Simulation summary

Compound; System; Theory; Remark; Result
cyclo[C(C)CCHCHCH] adsorbed on Rh(211); -; RPBE//rev-vdW-DF2; the same calculation in rev-vdW-DF2 missed its lab check; formation energy with CH4(g) and H2(g) as reference states 8.33 eV
atomic Si adsorbed on Co(0001); -; r²SCAN+rVV10//rev-vdW-DF2; the same calculation in rev-vdW-DF2 missed its lab check; formation energy with SiH4(g) and H2(g) as reference states -0.19 eV
CH2 adsorbed on the Mo (111) facet; -; RPBE//rev-vdW-DF2; the same calculation in rev-vdW-DF2 missed its lab check; formation energy with CH4(g) and H2(g) as reference states 0.90 eV
Cl_i in amorphous InGaZnO4 generated with a cooling rate of 270 K/ps; mean over sites, Fermi level at the conduction band minimum, against ½Cl2; HSE06; "a learned potential made the glass; not checked against measurements"; defect formation energy E^f[X^q] for q = -1 -1.05 eV
AlHF adsorbed on Al/Ir-terminated IrAl(110); -; RPBE//rev-vdW-DF2; "the same calculation in rev-vdW-DF2 missed its lab check; a bond is so stretched that an adsorbate may be little more than its pieces"; energy of formation from Al(s) and HF(g) -3.23 eV
CH3C(C)NC adsorbed on the Ni (111) facet; -; rev-vdW-DF2; this method missed its lab check; formation energy relative to CH4(g), NH3(g) and H2(g) 4.97 eV
SiCH3 adsorbed on Cu(111); -; RPBE//rev-vdW-DF2; the same calculation in rev-vdW-DF2 missed its lab check; formation energy relative to CH4(g), SiH4(g) and H2(g) 0.55 eV
O-site N dopant in amorphous InGaZnO (In/Ga/Zn = 5/1/6); O site with initial bond lengths O–Zn 1.94, 1.97, 2.03 Å and O–In 2.10 Å, Fermi level at the CBM, chemical potentials from ½N2 and ½O2; HISS; "a learned potential made the glass; not checked against measurements, and a related check on crystals missed; one site in one model"; "defect formation energy E^f[X^q] for q = +1 6.06 eV; defect formation energy E^f[X^q] for q = -1 4.32 eV"
H interstitial in amorphous Ga-Zn-O (Ga:Zn = 1:5); mean over sites, Fermi level at the conduction band minimum, against ½H2; r²SCAN; "a learned potential made the glass; not checked against measurements"; "defect formation energy E^f[X^q] for q = +1 -0.72 eV; defect formation energy ΔEf(q = -1) with q = -1 limited to hydride geometries 0.75 eV"
F interstitial in amorphous In-Zn-O (In:Zn = 1:2); at a site where it rests at charge -1 as a fluoride ion, with F bonded to In at 2.23 Å, Zn at 2.32 Å, In at 2.53 Å, In at 2.56 Å, Fermi level at the conduction band minimum, against ½F2; r²SCAN; "a learned potential made the glass; not checked against measurements; one site in one model"; defect formation energy E^f[X^q] for q = -1 -3.07 eV
SiOCH(CH3)2* on Si-terminated C54-TiSi2(111); -; rev-vdW-DF2; this method missed its lab check; formation energy w.r.t. CH4(g) + H2O(g) + SiH4(g) + H2(g) 1.04 eV
F on O's site in amorphous In-Zn oxide (In:Zn = 2:1); mean over sites, Fermi level at the conduction band minimum, against ½F2 and ½O2; HSE06 (relaxed in HSE06); "a learned potential made the glass; not checked against measurements; only 8 of 16 sites gave a value; the sites that gave a value needn't be typical; some sites trap no further electrons; some of its traps are shallow in r2SCAN, and may ionise in a larger cell"; defect formation energy E^f[X^q] for q = -1 0.62 eV
HCOO on Ru(0001) in the presence of preadsorbed EtCp (1.3 ligands/nm²); supercell area of 1.59 nm²; optB88-vdW//rev-vdW-DF2; the same calculation in rev-vdW-DF2 missed its lab check on clean surfaces; formation energy relative to H2O(g), CH4(g) and H2(g) 0.43 eV
interstitial-type O defect near the boundary of non-crystalline SiO2 on non-crystalline InGaZnO4; 6.2 Å into the amorphous InGaZnO4 from interface 2, bonded to 1 In + 1 O + 1 Zn at charge +2, bonded to 2 Ga + 1 In + 1 Zn at charge -2, Fermi level at the VBM of amorphous InGaZnO4, against O2 molecules; HISS; "one site in one model; includes a wider rearrangement of the stack; not converged with the cell's size; its depth differs with its charge; not checked against measurements"; E^f (q = -2) 6.16 eV
O vacancy near the interface of the (001) face of monoclinic HfO2 on amorphous SiO2; 4.6 Å into the amorphous SiO2 from interface 2, at a site bonded to 2 Si, Fermi level at the VBM of monoclinic HfO2, against O2 molecules; HSE06; "one site in one model; not checked against measurements"; "E^f (q = +1) 4.07 eV; E^f (q = 0) 5.16 eV"
substitutional F on the O site in amorphous In-Ga-O (In:Ga = 1:5); relative to half a molecule each of F2 and O2, electron chemical potential at the CBM, O site originally bonded to Ga at 1.85, 1.87 and 1.95 Å; r²SCAN; "a learned potential made the glass; not checked against measurements; one site in one model; may include the glass's own relaxation"; defect formation energy E^f[X^q] for q = +1 -0.53 eV